## pristine Cu(111) compared to a-HfO$_{2}$ with a surface OH density of 6.7 per nm², initial uptake of (cyclopentadienyl)tris(dimethylamido)hafnium after the inhibitor butylphosphonic acid (100 Pa; a full layer wherever it stays), partial pressure of the precursor: 10 Pa
transition-state theory on r2SCAN+rVV10 (no better than guessing on published processes) results
remark: this method missed its lab check on sticking probabilities; first steps on ideal surfaces, not a film's selectivity; one patch of a glass that a learned potential made; the limits are for a further step that takes 1 s or no time; this approach missed its lab check on selectivity; uptake on Cu(111) is rough; uptake on HfO2 is rough
lower bound on the orders of magnitude by which uptake is faster on Cu(111) than on HfO$_{2}$ at 150 °C: -45.8
lower bound on the orders of magnitude by which uptake is faster on Cu(111) than on HfO$_{2}$ at 250 °C: -36.5
lower bound on the orders of magnitude by which uptake is faster on Cu(111) than on HfO$_{2}$ at 350 °C: -29.9
upper limit of log10 of the uptake rate on Cu(111) over that on HfO$_{2}$ at 150 °C: -12.3
upper limit of log10 of the uptake rate on Cu(111) over that on HfO$_{2}$ at 250 °C: -9.1
upper limit of log10 of the uptake rate on Cu(111) over that on HfO$_{2}$ at 350 °C: -6.9